Computed values

SevenNet-l3i5 (machine-learned potential) predicts that Cu$_{2}$ZnSnS$_{2}$Se$_{2}$ (space group C2, #5) has a bulk modulus of 62 GPa.